Calculated properties

At the r2SCAN level, TaLiF3 (space group P6_3/mmc) shows a mean atomic volume of 17.2 Å^3/atom. According to PBEsol, TiZrHfN3 (space group Imm2) has an average DOS within approximately ±0.2 eV of the Fermi level of 0.374 states/eV per atom. According to r2SCAN, cubic perovskite BTO (under biaxial strain of +0.8% in the (001) plane) has a calculated density of 6.015 g cm⁻³, a mean nearest-neighbour distance of 2.165 Å, a shortest Ba nearest-neighbour distance of 2.828 Å, a longest Ba bond length in the first coordination shell of 2.847 Å and an out-of-plane strain ε⊥ for the (001) orientation of -0.564 %. In experiments on unstrained BaTiO3 (cubic, Pm-3m), the density is 6.017 g/cm³ (above 393 K). According to PBE, PtPdF6 (space group R-3) has an elastic stiffness c33 of 67.23 GPa and an elastic stiffness c44 of 4.54 GPa.